At the DFT (r2SCAN) level, BaAc₂ZnO₅ in I4/mcm, no. 140 shows an electric field gradient V_zz at Ba of -5.58 ×10²¹ V/m², a Ba-site field-gradient asymmetry parameter of 0.00, a magnitude of C_Q(Ba) of 31.8 MHz, a highest NQR transition frequency for Ba of 15.9 MHz, an electric field gradient V_zz at Zn of -4.71 ×10²¹ V/m² and a Zn-site field-gradient asymmetry parameter of 0.00.
According to DFT (r2SCAN), Bi₁₄MoO₂₄ in P1, no. 1 has a V/N of 17.1 Å³/atom.
At the DFT (r2SCAN) level, Cr₄GaGeC₂ in P6̄m2, no. 187 shows a germanium 4s occupation number per atom of 1.4, a centroid of the occupied Ge 4s PDOS (E_F = 0) of -9.02 eV, a germanium 4p occupation number per atom of 2.8, a centroid of the occupied Ge 4p PDOS (E_F = 0) of -3.84 eV, a carbon 2p occupation number per atom of 3.3 and a centroid of the occupied C 2p PDOS (E_F = 0) of -4.65 eV.
At the r2SCAN+rVV10 level, C₁₅H₁₂AgF₃N₄O₃S in P1̄, no. 2 shows a mean Bader basin volume V_Bader of Ag of 21.5 Å³, a mean Bader basin volume V_Bader of C of 10.3 Å³, a mean Bader basin volume V_Bader of O of 18.2 Å³, a mean Bader basin volume V_Bader of N of 17.0 Å³, a mean Bader basin volume V_Bader of H of 5.3 Å³ and a mean Bader basin volume V_Bader of S of 4.8 Å³.
According to hybrid DFT (HSE06), Bi₄Ir₆O₁₉ in I23, no. 197 has a theoretical smallest direct gap of 0.69 eV.
According to DFT (r2SCAN), La₂AgGa in P4/mmm, no. 123 has a modulus of rigidity (G) of 22.8 GPa, an E of 60.1 GPa, a Poisson coefficient of 0.32, a mass per unit volume of 6.94 g/cc, a bulk modulus (K) of 54.2 GPa and an A^U of 0.41.
According to r2SCAN+U, FeInCrF6 in C2 has a second-order elastic constant C46 of 5.5 GPa.
According to DFT (r2SCAN), Ba₅Zn₄In in P4/mmm, no. 123 has a modulus of rigidity (G) of 15.8 GPa, an E of 38.7 GPa, a Poisson coefficient of 0.22, a mass per unit volume of 5.07 g/cc, a bulk modulus (K) of 23.3 GPa and an A^U of 0.25.
According to DFT (r2SCAN), Cu2RuGa in P4/mmm has an imaginary part of the dielectric constant due to interband transitions at 0.5 eV of 17, an imaginary part of the dielectric constant due to interband transitions at 0.75 eV of 26, an imaginary part of the dielectric constant due to interband transitions at 1 eV of 27, an imaginary part of the dielectric constant due to interband transitions at 1.25 eV of 24, an imaginary part of the dielectric constant due to interband transitions at 1.5 eV of 24 and an imaginary part of the dielectric constant due to interband transitions at 2 eV of 24.
At the DFT (r2SCAN) level, MnFe in P4/mmm, no. 123 shows a R(450 nm) of 59 %, a R(550 nm) of 57 %, a R(633 nm) of 57 % and a R(650 nm) of 57 %.
According to DFT (r2SCAN), YMg₉Cu₃ in C2/m, no. 12 has a bandwidth of hyperbolic dispersion of 0.00 eV and a mean imaginary part of the interband dielectric function from 800 to 2500 nm of 48.
At the r2SCAN+rVV10 level, RbNaInI3 in P21/m shows a rubidium 4p occupation number per atom of 6.0, a mean energy of the filled rubidium 4p states measured from the valence band edge of -10.61 eV, an indium 5s occupation number per atom of 1.6, a mean energy of the filled indium 5s states measured from the valence band edge of -3.42 eV, an indium 5p occupation number per atom of 1.3 and an iodine 5p occupation number per atom of 5.5.
At the DFT (r2SCAN) level, Y₂Sc₅Zr in Pbam, no. 55 shows a mean Bader basin volume V_Bader of Y of 23.5 Å³, a mean Bader basin volume V_Bader of Sc of 23.7 Å³ and a mean Bader basin volume V_Bader of Zr of 47.7 Å³.
At the r2SCAN+rVV10 level, AgMnP₂S₆ in C2, no. 5 shows a mean Bader basin volume V_Bader of Ag of 17.8 Å³, a mean Bader basin volume V_Bader of Mn of 10.7 Å³, a mean Bader basin volume V_Bader of P of 10.7 Å³ and a mean Bader basin volume V_Bader of S of 26.0 Å³.
At the r2SCAN+U shifted to the HSE06 gap level, KNiPO₄·H₂O in Pmn2₁, no. 31 shows a refractive index extrapolated to infinite wavelength of 1.63, an ion-clamped dielectric constant of 2.66, an index of refraction at 589 nm of 1.64, a zero-frequency electronic birefringence Δn(0) of 0.020, a birefringence at 589 nm of 0.021 and a constringence of 64.
According to r2SCAN+U, CaPuO₂I in P2₁/m, no. 11 has a Pu–O nearest-neighbor distance of 2.18 angstrom, a Ca–O nearest-neighbor distance of 2.28 angstrom and a Ca–I nearest-neighbor distance of 3.32 angstrom.
At the DFT (r2SCAN) level, RhPd₁₄Zn in Amm2, no. 38 shows a net magnetization of 0.30 T and a P(E_F) of -58 %.
According to r2SCAN+rVV10, Sr₄HfP₄ in P4̄3n, no. 218 has a bulk-to-shear modulus ratio of 2.02, a longitudinal elastic wave velocity (v_l) of 4.47 km s⁻¹, a shear-wave speed c_s of 2.44 km s⁻¹, an average sound speed v_avg of 2.72 km s⁻¹, a Θ_D of 265 K and a minimum lattice thermal conductivity of 0.55 W/(m·K).
At the DFT (r2SCAN) level, CaPtCu in Imma, no. 74 shows an enthalpy of formation of -0.70 eV/atom.
At the DFT (r2SCAN) level, Sc2PdPt in Fm-3m shows a 3d-projected local density of states at the Fermi level per eV per scandium atom of 0.57, a 4d-projected local density of states at the Fermi level per eV per palladium atom of 0.22 and a 5d-projected local density of states at the Fermi level per eV per platinum atom of 0.21.
At the DFT (r2SCAN) level, Pd₃CuZn₂ in Cmmm, no. 65 shows an enthalpy of formation of -0.47 eV/atom.
According to r2SCAN+U, Ag₂Pu₂O₇ in C2/m, no. 12 has a silver 4d occupation number per atom of 9.8, a mean energy of the filled silver 4d states measured from the valence band edge of -1.53 eV, a plutonium 6d occupation number per atom of 1.5, a mean energy of the filled plutonium 6d states measured from the valence band edge of -4.21 eV, a plutonium 5f occupation number per atom of 4.8 and a mean energy of the filled plutonium 5f states measured from the valence band edge of -1.87 eV.
At the DFT (r2SCAN) level, Sc₅Pd₄Sn in P4/mmm, no. 123 shows a λ_dip (reflectance) of 430 nm and a reflectance at the dip of 32 %.
According to DFT (r2SCAN), Ca2CoRh2Ir2B4 in Fmmm has a 3d-projected local density of states at the Fermi level per eV per calcium atom of 0.14, a 3d-projected local density of states at the Fermi level per eV per cobalt atom of 0.81, a 4d-projected local density of states at the Fermi level per eV per rhodium atom of 0.40, a 5d-projected local density of states at the Fermi level per eV per iridium atom of 0.27 and a 2p-projected local density of states at the Fermi level per eV per boron atom of 0.22.
At the DFT (r2SCAN) level, Sr₂HoIrO₆ in C2/m, no. 12 shows an enthalpy of formation of -2.62 eV/atom.
At the DFT (r2SCAN) level, MnRh₂Ir₈ in C2/m, no. 12 shows an avg. Bader charge (Mn) of 1.00 e, an avg. Bader charge (Rh) of 0.11 e and an avg. Bader charge (Ir) of -0.15 e.
At the r2SCAN+U level, PbIn₂NpBr₈ in P2/m, no. 10 shows a V/N of 39.0 Å³/atom.
At the r2SCAN+rVV10 level, AlNSeBr3 in P21/c shows a VB1–VB2 splitting of 0.00 eV.
At the DFT (r2SCAN) level, Zr₂CoCu in P4/mmm, no. 123 shows a V/N of 17.0 Å³/atom.
At the DFT (r2SCAN) level, Y₆AuZn₅ in Cmmm, no. 65 shows a (ρλ)_max (worst transport axis) of 18.1 ×10⁻¹⁶ Ω m².
According to r2SCAN+rVV10, Hg₃OCl₂ in P1̄, no. 2 has a hole eff. mass (10° from [011]) of 1.3 m_e, an effective hole mass at 22 degrees from the direction perpendicular to the a–c plane of 1.9 m_e and a hole effective mass at 12° from the a axis of 7.6 m_e.
At the DFT (r2SCAN) level, AgZnAlF₆ in P3̄1c, no. 163 shows a conduction-band density-of-states effective mass of 0.54 m_e, an effective density of states in the conduction band at 300 K of 1e+19 per cm³, a splitting between the lowest and second-lowest conduction bands of 1.33 eV, a hole mass of 6.5 m_e, a m*_DOS,h of 23 m_e and an effective density of states in the valence band at 300 K of 2.8e+21 per cm³.